DFT results

RhPt3Cu12 (P4/mmm, no. 123) by DFT-LDA => density of states within about 0.4 eV of the Fermi energy 0.608 states/eV per atom
ordered TaWS3.5Te0.5 (P3m1, no. 156), neutral sulfur vacancy defect (VS) (site 5 of 7), relative to the pure elements, supercell of 36 atoms by rVV10 => defect formation enthalpy ΔH_f 2.9 eV
FeB-type lanthanum monosilicide, (001) surface plane, film thickness 6.0 Å by DFT (PBEsol) => density of states within about 0.2 eV of the Fermi energy 0.849 states/eV per atom
BaCaCuO3 (C2/m, no. 12) by hybrid DFT (HSE06) => density of states within about 0.4 eV of the Fermi energy 0.090 states/eV per atom